| crystal | symmetry | system | theory | directional harmonic mean hole mass ⟨1/m$_{h}$*⟩⁻¹ [m₀] |
|---|---|---|---|---|
| Ti$_{3}$SiO$_{8}$ | C2/m | cell parameters taken from Sn$_{3}$SiO$_{8}$ | DFT (PBEsol) | 2.135 |
| YSc$_{6}$GaN$_{8}$ | C2/m | - | DFT (PBE) | 0.360 |